Simulation summary

Q: What does HISS give for a Si dangling bond (Si₂Ge back-bonds) near the interface of SiO2 with Si0.5Ge0.5(001) strained to the Si lattice (0.8 Å into the Si0.5Ge0.5 from interface 2, total charge 0, reaction: Si• + H2O → Si-OH + H) (remark: one path at one site in one model; the bonds that change differ from those named; the released atom ends up bonded, not free; an end point may not be fully relaxed; not checked against measurements)?
A: The formation energy of the initial state from the neutral dangling bond and gas-phase H2O is 0.28 eV, the relative energy of the transition state (zero: separated neutral dangling bond and H2O gas molecule) is 1.50 eV and the energy of the final state with respect to the neutral dangling bond plus free H2O is -0.18 eV.